DFT results

Within DFT-HSE06, Ni substituting for Co at the sevenfold-coordinated CoSi₂(001)/Si(001) interface (1.69 x 10^14 cm^-2) (remark: the contact is strongly strained; an idealized interface; the same calculation in r2SCAN failed its lab check) is found to have an energy of the Co-site substitutional defect in the first atomic layer on the CoSi₂ side, relative to the primary interface site of 0.00 eV, a ΔE vs. main interface site (Co site, 3rd atomic layer of CoSi₂) of 0.20 eV and a site energy when replacing cobalt in the interior of CoSi₂, with the main interface site taken as zero of 0.26 eV.
phosphorus substituted for arsenic at the interface of AlAs grown on GaAs(001) (1.56 x 10^14 cm^-2) was studied in DFT-r2SCAN, where its site energy when replacing arsenic in the interior of GaAs, with the main interface site taken as zero equals 0.11 eV, its energy change on moving the impurity from the main interface site to the As site in the 7th atomic layer of GaAs equals 0.11 eV, its ΔE vs. main interface site (As site, 3rd atomic layer of GaAs) equals 0.11 eV, its energy of the As-site substitutional defect in the first atomic layer on the GaAs side, relative to the primary interface site equals 0.05 eV, its energy for As-site substitution in the second AlAs atomic layer with respect to the main interfacial site equals 0.00 eV and its site energy when replacing arsenic in the interior of AlAs, with the main interface site taken as zero equals 0.00 eV.
phosphorus replacing silicon at the interface between NiSi(212) and Si(001) (1.69 x 10^14 cm^-2) was studied in DFT-r2SCAN (remark: a nearly equal site gives another shift; the contact is strongly strained; an idealized interface; this method failed its lab check), where its energy difference ΔE for Si-site substitution in bulk-like Si, measured from the main interface site equals 0.76 eV, its relative energy (Si site in the 7th atomic layer of Si vs. main interface site) equals 0.60 eV, its E_rel (substitutional, Si atomic layer 3, main interface site = 0) equals 0.13 eV, its E_rel (substitutional, Si atomic layer 2, main interface site = 0) equals 0.10 eV, its energy with respect to the main interfacial site when replacing Si in the first atomic layer of silicon equals 0.00 eV and its site energy when replacing silicon in the interior of NiSi, with the main interface site taken as zero equals 0.61 eV.
Within DFT-r2SCAN, P in place of N at the interface of In0.25Ga0.75N on GaN(0001) (2.85×10¹⁴ per cm²) is found to have a site energy when replacing nitrogen in the interior of GaN, with the main interface site taken as zero of 0.39 eV, a relative energy (N-site substitution in the 6th GaN atomic layer vs. main interfacial site) of 0.39 eV, a relative energy E_rel at the nitrogen site in the 4th atomic plane of GaN (main interface site as reference) of 0.37 eV, an energy for N-site substitution in the second GaN atomic layer with respect to the main interfacial site of 0.29 eV, an energy of the N-site substitutional defect in the first atomic layer on the In₀.₂₅Ga₀.₇₅N side, relative to the primary interface site of 0.00 eV and a site energy when replacing nitrogen in the interior of In₀.₂₅Ga₀.₇₅N, with the main interface site taken as zero of 0.16 eV.
Within DFT-r2SCAN, TiSi(111)/Si(001) junction with Pd replacing Ti at the interface (1.12 x 10^14 cm^-2) (remark: another sort of site lies lower; an idealized interface; this method failed its lab check) is found to have an interstitial site energy in the bulk-like region of Si, referenced to the main interfacial site of 1.56 eV, an energy with respect to the main interfacial site when replacing Si in the first atomic layer of silicon of -0.52 eV, an energy for Ti-site substitution in the second TiSi atomic layer with respect to the main interfacial site of 0.00 eV, a ΔE vs. main interface site (Ti site, 3rd atomic layer of TiSi) of 0.24 eV and a site energy when replacing titanium in the interior of TiSi, with the main interface site taken as zero of 0.98 eV.
Within DFT-r2SCAN, gallium replacing silicon at the interface between Sc₃Si₅(112̄0) and Si(001) (1.12 x 10^14 cm^-2) (remark: a lone dopant may differ; an idealized interface; this method failed its lab check) is found to have a site energy when replacing silicon in the interior of Sc₃Si₅, with the main interface site taken as zero of 0.11 eV.
C54-TiSi₂(010) contact on Si(001) with La_Ti at the interface (1.35 x 10^14 cm^-2) was studied in DFT-r2SCAN (remark: the contact is strongly strained; a lone dopant may differ; an idealized interface; this method failed its lab check), where its energy difference ΔE for Si-site substitution in bulk-like Si, measured from the main interface site equals 3.70 eV, its E(X_Ti, interface) − E(X, main interface site) equals 0.91 eV, its ΔE(X_Ti, layer 2 of C54-TiSi₂), referenced to the main interface site equals 0.00 eV and its relative energy of a dopant substituting for Ti in bulk C54 TiSi₂ (main interface site = 0) equals 3.24 eV.
NiGe(010)/Ge(001) junction with Zr replacing Ni at the interface (1.55 x 10^14 cm^-2) was studied in DFT-HSE06 (remark: another sort of site lies lower; a lone dopant may differ; an idealized interface; the same calculation in r2SCAN failed its lab check), where its energy for Ni-site substitution in the second NiGe atomic layer with respect to the main interfacial site equals 0.00 eV, its ΔE vs. main interface site (Ge site, 3rd atomic layer of NiGe) equals -0.07 eV and its site energy when replacing nickel in the interior of NiGe, with the main interface site taken as zero equals 1.49 eV.
Within DFT-r2SCAN, C in place of Ge or Si at the interface of SiO2 on Si0.75Ge0.25(001) (1.66×10¹⁴ per cm²) (remark: energies inside the oxide are probably several eV too high; an idealized interface; this method failed its lab check) is found to have an energy of the Si-site substitutional defect in the first atomic layer on the Si₀.₇₅Ge₀.₂₅ side, relative to the primary interface site of 3.50 eV, a site energy when replacing silicon in the interior of SiO₂, with the main interface site taken as zero of 6.16 eV and a site energy when replacing oxygen in the interior of SiO₂, with the main interface site taken as zero of 3.38 eV.
Within DFT-r2SCAN, substitutional In on Ge or Si sites at the Ge/Si(001) interface (1.69 x 10^14 cm^-2) is found to have an E_rel (substitutional, Ge atomic layer 2, main interface site = 0) of 0.00 eV and an energy difference ΔE for Ge-site substitution in bulk-like Ge, measured from the main interface site of -0.08 eV.
Within DFT-r2SCAN, P in place of Si at the interface of NiSi2(111) on Si(111), type B (1.95×10¹⁴ per cm²) (remark: a lone dopant may differ; an idealized interface; this method failed its lab check) is found to have a site energy when replacing silicon in the interior of NiSi₂, with the main interface site taken as zero of 0.85 eV.
Within DFT-r2SCAN, tin replacing silicon at the interface between TiSi(101) and Si(001) (1.69 x 10^14 cm^-2) (remark: an idealized interface; this method failed its lab check) is found to have an energy difference ΔE for Si-site substitution in bulk-like Si, measured from the main interface site of 0.29 eV, a relative energy (Si site in the 7th atomic layer of Si vs. main interface site) of 0.26 eV, an E_rel (substitutional, Si atomic layer 3, main interface site = 0) of 0.19 eV, an E_rel (substitutional, Si atomic layer 2, main interface site = 0) of 0.12 eV, an energy with respect to the main interfacial site when replacing Si in the first atomic layer of silicon of 0.15 eV and an energy of the Si-site substitutional defect in the first atomic layer on the TiSi side, relative to the primary interface site of 0.00 eV.